chalcopyrite CuGaS2 (I-42d), Ge substituting for S, 1 in 16 by DFT-HSE06 => calculated largest eigenvalue gap in the neighborhood of the Fermi level 0.706 eV, calculated energy separation between the highest filled and lowest empty states 0.000 eV [experimental value: undoped CuGaS2 (chalcopyrite, I-42d): band gap = 2.5 eV]